r2SCAN predicts that Ba2Ag4AuGa3 (space group P-4m2) has a states at Fermi level with spin-orbit coupling of 0.56 per eV per atom.
r2SCAN gives CaPt12B6 (space group R-3m) a states at Fermi level with spin-orbit coupling of 0.31 per eV per atom and a cohesive energy with spin-orbit coupling of 5.59 eV/atom.
r2SCAN gives C15 ZrIr2 a states at Fermi level with spin-orbit coupling of 0.92 per eV per atom and a cohesive energy with spin-orbit coupling of 6.88 eV/atom.
r2SCAN predicts that Mg4Rh2CuAu (space group R-3m) has a states at Fermi level with spin-orbit coupling of 0.43 per eV per atom.
r2SCAN+rVV10 predicts that Ca3SbP (space group Pmma) has a states at Fermi level with spin-orbit coupling of 0.02 per eV per atom.
r2SCAN gives SrInSn4 (space group Immm) a states at Fermi level with spin-orbit coupling of 0.38 per eV per atom.
r2SCAN gives La12ScSn3 (space group P4/mmm) a states at Fermi level with spin-orbit coupling of 1.19 per eV per atom.
r2SCAN gives Sr2GdCu2IrO8 (space group P4/mmm) a states at Fermi level with spin-orbit coupling of 0.35 per eV per atom.
r2SCAN gives TiIrP (space group Pnma) a states at Fermi level with spin-orbit coupling of 0.20 per eV per atom and a cohesive energy with spin-orbit coupling of 5.93 eV/atom.
r2SCAN gives Ir5Pt (space group Cmmm) a states at Fermi level with spin-orbit coupling of 1.04 per eV per atom and a cohesive energy with spin-orbit coupling of 6.13 eV/atom.
r2SCAN gives Y2Rh2Bi (space group P4/mbm) a states at Fermi level with spin-orbit coupling of 0.58 per eV per atom.
r2SCAN predicts that Mg6CoSn2 (space group P-62m) has a states at Fermi level with spin-orbit coupling of 0.46 per eV per atom.
r2SCAN gives Y3Mg3PtAu2 (space group P-62m) a states at Fermi level with spin-orbit coupling of 0.82 per eV per atom.
r2SCAN gives MgPtBi (space group F-43m) a states at Fermi level with spin-orbit coupling of 0.35 per eV per atom.
r2SCAN predicts that Ca4Ag2Au (space group R-3m) has a states at Fermi level with spin-orbit coupling of 0.77 per eV per atom.
r2SCAN+rVV10 gives CsCu2Mn3Te6 (space group C2/m) a states at Fermi level with spin-orbit coupling of 0.40 per eV per atom.
r2SCAN+rVV10 gives Sr3Ca2Sb3 (space group P6_3/mcm) a states at Fermi level with spin-orbit coupling of 0.016 per eV per atom.
r2SCAN gives Rh3Ir2Pt (space group P4/mmm) a states at Fermi level with spin-orbit coupling of 1.11 per eV per atom and a cohesive energy with spin-orbit coupling of 5.66 eV/atom.
r2SCAN predicts that LaCo2Sn2 (space group P4/nmm) has a states at Fermi level with spin-orbit coupling of 0.63 per eV per atom.
r2SCAN predicts that ScNbSb (space group I4/mmm) has a states at Fermi level with spin-orbit coupling of 0.60 per eV per atom.
r2SCAN gives Sc6HfZr2 (space group C2/m) a states at Fermi level with spin-orbit coupling of 1.15 per eV per atom and a cohesive energy with spin-orbit coupling of 4.56 eV/atom.
r2SCAN predicts that Ag5Au4Zn (space group P-1) has a states at Fermi level with spin-orbit coupling of 0.27 per eV per atom.
r2SCAN gives Ta3V2B6 (space group Cmmm) a states at Fermi level with spin-orbit coupling of 0.29 per eV per atom and a cohesive energy with spin-orbit coupling of 7.12 eV/atom.
r2SCAN predicts that Ca2UHfN4 (space group P2/m) has a states at Fermi level with spin-orbit coupling of 0.33 per eV per atom.
r2SCAN gives Nb2Ni5Te6 (space group P-1) a states at Fermi level with spin-orbit coupling of 0.46 per eV per atom.
r2SCAN predicts that MgRh4Ir3 (space group C2/m) has a states at Fermi level with spin-orbit coupling of 0.83 per eV per atom and a cohesive energy with spin-orbit coupling of 5.38 eV/atom.
r2SCAN gives Ca6IrZn (space group Amm2) a states at Fermi level with spin-orbit coupling of 0.69 per eV per atom and a cohesive energy with spin-orbit coupling of 2.75 eV/atom.
r2SCAN gives Co5IrPt6 (space group Immm) a states at Fermi level with spin-orbit coupling of 0.60 per eV per atom and a cohesive energy with spin-orbit coupling of 5.13 eV/atom.
r2SCAN gives Sc3PtIn3Sn2 (space group P-62m) a states at Fermi level with spin-orbit coupling of 0.69 per eV per atom.
r2SCAN predicts that Sr2Pd2Pt2P3 (space group I-4m2) has a states at Fermi level with spin-orbit coupling of 0.35 per eV per atom.
r2SCAN gives Ti2Pd3Au (space group P4mm) a states at Fermi level with spin-orbit coupling of 0.36 per eV per atom.
r2SCAN predicts that Sn4(PO4)3 (space group R3c) has a states at Fermi level with spin-orbit coupling of 0.37 per eV per atom.